Relaxed structures from a DFT study of Pd on Ga's site in GaAlAs2 (P-4m2)

They can include metastable forms and reference structures, such as a clean host or a free molecule. Learned potentials proposed many of the starting structures, and made any amorphous part.

A periodic cell (Al12As24Ga11Pd, charge -1, net moment 2 μB), relaxed in DD-RSH-CAM:
48
Lattice="-4.0142 -8.0284 -5.6691 4.0142 -8.0284 5.6691 -8.0284 4.0142 5.6691" pbc="T T T"
Al -1.997 -10.061 -2.79
Al -5.995 -6.008 -2.829
Al -1.989 -5.985 -2.788
As -1.987 -12.086 -1.419
As -6.019 -8.022 -1.428
As -1.992 -8.023 -1.425
As -6.055 -4.005 -1.41
As -1.992 -3.969 -1.404
Ga 0.004 -12.142 0.026
Ga -4.005 -8.023 -0.004
Ga 0.001 -8.025 0.006
Ga -8.109 -4.009 -0.019
Ga -4.021 -3.993 -0.002
Ga 0.004 -3.92 0.033
As -0.009 -10.074 1.382
As -4.011 -10.037 1.415
As -8.041 -6.017 1.428
As -4.015 -6.011 1.423
As -0.017 -5.988 1.394
As -8.038 -2.001 1.423
As -3.993 -1.991 1.429
As 0.048 -14.096 1.507
As 0.043 -1.958 1.502
Al -6.027 -10.063 2.819
Al -1.998 -10.045 2.825
Al -6.029 -6.028 2.829
Al -2.003 -6.027 2.833
Al -6.019 -1.993 2.819
Al -1.976 -2.011 2.845
As 2.036 -8.033 4.129
As -6.1 -12.044 4.225
As -6.035 -8.049 4.223
As -1.988 -8.041 4.234
As -6.026 -4.01 4.224
As -2.016 -4.026 4.247
As -6.036 0.016 4.228
Ga -4.014 -8.036 5.643
Ga 0.082 -8.036 5.613
Pd 3.945 -8.024 5.675
Ga -4.024 -4.029 5.67
Ga 0.011 -4.03 5.666
Ga -4.022 0.01 5.658
As -4.016 -6.044 7.085
As 0.023 -6.043 7.082
As -4.021 -2.003 7.072
Al -6.044 -6.021 8.465
Al -1.994 -6.002 8.487
Al -6.042 -2.017 8.465

A periodic cell (Al12As24Ga11Pd, charge -2, net moment 1 μB), relaxed in DD-RSH-CAM:
48
Lattice="-4.0142 -8.0284 -5.6691 4.0142 -8.0284 5.6691 -8.0284 4.0142 5.6691" pbc="T T T"
Al -2.027 -10.071 -2.82
Al -5.995 -6.004 -2.841
Al -2.025 -5.991 -2.822
As -1.99 -12.093 -1.436
As -6.027 -8.025 -1.434
As -1.99 -8.027 -1.45
As -5.999 -4 -1.416
As -1.961 -3.979 -1.424
Ga -3.999 -8.021 -0.027
Ga -0.01 -8.032 0.005
Ga -8.04 -4.009 -0.043
Ga -3.979 -3.992 -0.014
Ga -0.025 -12.173 0.052
Ga 0.012 -3.908 0.052
As -0.005 -10.08 1.378
As -4.003 -10.028 1.393
As -8.039 -6.018 1.43
As -4.019 -6.014 1.416
As -0.018 -5.994 1.389
As -8.04 -2.01 1.428
As -4.004 -2 1.432
As 0.01 -14.158 1.48
As 0.016 -1.923 1.479
Al -5.99 -10.093 2.834
Al -1.997 -10.043 2.817
Al 1.971 -9.998 2.831
Al 1.966 -6.083 2.829
Al -6.033 -6.043 2.836
Al -2.01 -6.033 2.829
Al -6.024 -1.994 2.829
Al -1.973 -2.019 2.836
As -5.984 -12.051 4.219
As -6.063 -8.062 4.235
As -2.047 -8.042 4.236
As 1.993 -8.041 4.211
As -6.025 -4.019 4.232
As -2.032 -4.033 4.249
As -6.026 0.017 4.239
Ga 0.025 -8.05 5.593
Ga -4.053 -8.032 5.666
Ga -4.026 -4.04 5.695
Ga 0.011 -4.036 5.657
Ga -4.016 -0.009 5.679
As 0.025 -6.059 7.06
As -4.014 -6.045 7.125
As -4.018 -2.019 7.109
Al -1.955 -5.982 8.499
Pd -4.009 -4.024 11.295

A periodic cell (Al12As24Ga11Pd, charge -3), relaxed in DD-RSH-CAM:
48
Lattice="-4.0142 -8.0284 -5.6691 4.0142 -8.0284 5.6691 -8.0284 4.0142 5.6691" pbc="T T T"
Al -2.072 -10.101 -2.852
Al -5.95 -5.995 -2.88
Al -2.064 -5.972 -2.842
As -6.014 -8.031 -1.469
As -2.001 -8.036 -1.491
As -1.988 -12.103 -1.432
As -6.004 -4.008 -1.417
As -1.947 -3.987 -1.416
Ga -8.056 -4.004 -0.055
Ga -3.994 -8.032 -0.046
Ga -0.028 -8.04 -0.019
Ga -3.975 -3.991 -0.026
Ga -0.035 -12.137 0.077
Ga 0.012 -3.964 0.08
As 0.024 -14.127 1.418
As -0.016 -10.051 1.378
As -4.008 -10.032 1.389
As -8.05 -6.023 1.422
As -4.02 -6.02 1.404
As -0.013 -6.042 1.399
As -8.05 -2.013 1.434
As -3.994 -2.005 1.43
As 0.01 -1.974 1.416
Al -5.992 -10.098 2.85
Al -2.004 -10.044 2.82
Al 1.958 -9.998 2.847
Al -6.038 -6.049 2.826
Al -2.013 -6.048 2.828
Al -6.02 -1.992 2.821
Al -1.936 -2.044 2.806
Al 1.969 -6.118 2.857
As -6.014 -12.046 4.232
As -6.073 -8.054 4.239
As 2.053 -8.067 4.238
As -2.049 -8.049 4.246
As -6.023 -4.022 4.225
As -2.042 -4.043 4.247
As -6.026 0.009 4.242
Ga 0.056 -8.055 5.577
Ga -4.06 -8.034 5.669
Ga -4.028 -4.048 5.705
Ga 0.008 -4.05 5.653
Ga -4 -0.013 5.661
As -4.02 -6.052 7.138
As 0.029 -6.07 7.063
As -4.02 -2.018 7.113
Al -1.953 -5.973 8.517
Pd -3.985 -4.035 11.285

A periodic cell (Al12As24Ga11Pd, charge +3), relaxed in DD-RSH-CAM:
48
Lattice="-4.0142 -8.0284 -5.6691 4.0142 -8.0284 5.6691 -8.0284 4.0142 5.6691" pbc="T T T"
Pd -3.996 -8.041 -5.563
Al -6.073 -6.061 -2.837
As -2.053 -4.05 -1.458
As -2.031 -12.034 -1.418
As -6.001 -8.053 -1.435
As -2.022 -8.055 -1.422
As -6.058 -4.033 -1.441
Ga -4.018 -8.045 0.011
Ga -4.043 -4.05 -0.008
Ga -8.047 -4.045 0.052
As -0.031 -13.993 1.387
As -8.013 -6.06 1.426
As -4.001 -6.038 1.416
As -0.009 -2.113 1.368
As -8.02 -2.004 1.407
As -4.022 -2.038 1.409
As -4.033 -10.056 1.456
As 0.017 -10.015 1.476
As 0.027 -6.059 1.466
Al -2.018 -10.051 2.836
Al -6.069 -10.003 2.823
Al -10.019 -6.013 2.8
Al -5.996 -6.026 2.815
Al -2.004 -6.025 2.823
Al -10.017 -2.071 2.794
Al -6.02 -2.047 2.809
Al -2.037 -2.003 2.807
As -5.985 -8.023 4.233
As -1.95 -8.037 4.225
As -6.017 -4.032 4.221
As -1.991 -4.016 4.21
As -6.006 -0.04 4.215
As -6.115 -12.051 4.282
As 2.109 -8.027 4.315
Ga -8.008 -7.953 5.584
Ga -3.97 -8.039 5.646
Ga -8.01 -4.024 5.626
Ga -4.008 -4.012 5.624
Ga -8.032 -0.112 5.558
Ga -4.004 -0.01 5.64
Ga 0.008 -8.032 5.741
Ga -0.026 -3.995 5.668
As -4.01 -6.019 7.049
As -0.04 -5.984 7.115
As -4.006 -2.022 7.056
Al -5.957 -6.066 8.49
Al -2.075 -6.074 8.496
Al -5.954 -1.967 8.493

A periodic cell (Al12As24Ga11Pd, charge -1), relaxed in DD-RSH-CAM:
48
Lattice="-4.0142 -8.0284 -5.6691 4.0142 -8.0284 5.6691 -8.0284 4.0142 5.6691" pbc="T T T"
Al -6.08 -5.991 -2.783
Al -2.027 -6.018 -2.82
As -2.002 -12.083 -1.432
As -6.032 -8.016 -1.407
As -1.99 -8.021 -1.41
As -6.019 -3.973 -1.403
As -1.988 -3.966 -1.445
Pd -0.006 -16.041 0.003
Ga -0.022 -12.197 0.028
Ga -4.009 -8.022 0.003
Ga 0.008 -8.026 0.011
Ga -8.068 -4.026 -0.035
Ga -3.991 -3.989 -0.005
As 0.017 -10.091 1.4
As -4.027 -10.034 1.423
As -8.014 -6.025 1.431
As -4.018 -6.008 1.423
As -0.031 -5.947 1.361
As -8.052 -2.016 1.419
As -3.996 -1.984 1.419
As -0.077 -14.182 1.546
As 0.1 -1.873 1.503
Al -1.999 -10.031 2.813
Al -6.022 -6.053 2.847
Al -2.007 -6.012 2.822
Al 1.954 -6.03 2.782
Al -6.026 -2.008 2.815
Al -1.966 -1.965 2.82
Al -6.028 -10.128 2.851
Al -9.976 -6.034 2.891
As -6.028 -12.133 4.226
As -6.056 -8.088 4.235
As -2.028 -8.026 4.225
As 2.023 -7.965 4.196
As -6.022 -4.022 4.228
As -2.011 -3.998 4.219
As -6.015 0.004 4.221
Ga 0.042 -8.034 5.583
Ga -4.04 -8.038 5.655
Ga -4.013 -4.027 5.665
Ga 0.002 -4.014 5.659
Ga -4.025 -0.013 5.685
Ga -8.013 0.149 5.661
As 0.019 -6.049 7.037
As -4.006 -6.039 7.091
As -4.023 -2.024 7.096
Al -6.015 -5.956 8.499
Al -1.957 -6.024 8.456

A periodic cell (Al12As24Ga11Pd, charge +1), relaxed in DD-RSH-CAM:
48
Lattice="-4.0142 -8.0284 -5.6691 4.0142 -8.0284 5.6691 -8.0284 4.0142 5.6691" pbc="T T T"
Al -6.043 -6.073 -2.904
As -2.063 -12.02 -1.469
As -5.913 -4.044 -1.505
As -1.995 -4.039 -1.499
As -6.02 -8.036 -1.442
As -2.021 -8.032 -1.44
Ga -8.002 -8.056 0.032
Ga -4.022 -8.041 -0.005
Ga -7.83 -4.042 0.014
Ga -3.962 -4.027 -0.031
As -0.02 -14.133 1.312
As 0.015 -1.945 1.298
As 0.004 -10.032 1.443
As -7.979 -6.041 1.437
As -4.011 -6.024 1.4
As 0.006 -6.012 1.437
As -7.985 -2.016 1.42
As -4.029 -2.024 1.402
As -4.045 -10.042 1.451
Al -2.022 -10.03 2.826
Al -10.028 -5.981 2.765
Al -5.988 -6.026 2.846
Al -2.024 -6.008 2.818
Al -10.031 -2.063 2.752
Al -6 -2.027 2.846
Al -2.002 -1.964 2.764
Al -6.027 -10.067 2.915
Al 2.011 -9.994 2.875
Al 2.003 -6.042 2.871
As -2.11 -8.015 4.224
As -2.011 -3.984 4.192
As -5.973 -0.015 4.24
As -6.03 -8.025 4.26
As -6.005 -4.024 4.253
As -5.868 -12.048 4.422
As 1.85 -8.014 4.398
Ga -8.069 -8.017 5.597
Ga -8.027 -4.011 5.639
Ga -8.01 -0.014 5.579
Ga -4.055 -8.007 5.715
Ga -0.18 -8.023 5.697
Ga -3.994 -4.002 5.677
Ga -0.037 -3.987 5.658
As -4.008 -5.989 7.142
As -0.064 -5.987 7.098
As -4.005 -2.031 7.148
Al -2.022 -5.988 8.582
Pd -4.017 -4.015 11.131

A periodic cell (Al12As24Ga11Pd, net moment 3 μB), relaxed in DD-RSH-CAM:
48
Lattice="-4.0142 -8.0284 -5.6691 4.0142 -8.0284 5.6691 -8.0284 4.0142 5.6691" pbc="T T T"
Pd -4.006 -8.024 -5.638
Al -6.027 -6.02 -2.843
As -2.012 -12.048 -1.433
As -6.016 -8.028 -1.439
As -2.005 -8.029 -1.441
As -6.029 -4.013 -1.43
As -2.007 -4.008 -1.436
Ga -4.009 -8.027 -0.008
Ga -8.043 -4.016 0.001
Ga -4.014 -4.011 -0.007
As -0.001 -14.025 1.435
As -4.017 -10.033 1.424
As 0.005 -10.033 1.425
As -8.027 -6.025 1.425
As -4.01 -6.019 1.417
As 0.01 -6.026 1.434
As -8.029 -2.003 1.419
As -4.014 -2.009 1.422
As -0.001 -2.035 1.423
Al -6.027 -10.039 2.836
Al -2.007 -10.038 2.83
Al -10.04 -6.024 2.824
Al -6.016 -6.022 2.827
Al -2.006 -6.022 2.833
Al -10.034 -2.005 2.826
Al -6.022 -2.009 2.825
Al -2.005 -2.007 2.825
As -6.036 -12.041 4.245
As -6.022 -8.029 4.231
As -2.002 -8.032 4.234
As -6.021 -4.015 4.231
As -2.016 -4.014 4.234
As -6.021 -0.004 4.229
As 2.032 -8.032 4.256
Ga -8.031 -8.029 5.653
Ga -4.013 -8.028 5.661
Ga 0.015 -8.03 5.667
Ga -8.027 -4.011 5.66
Ga -4.018 -4.02 5.67
Ga -0.006 -4.011 5.665
Ga -8.027 -0.007 5.652
Ga -4.012 0.001 5.661
As -4.016 -6.028 7.094
As -0.008 -6.017 7.091
As -4.013 -2.007 7.086
Al -6.014 -6.016 8.506
Al -2.015 -6.018 8.507
Al -6.006 -2.015 8.51
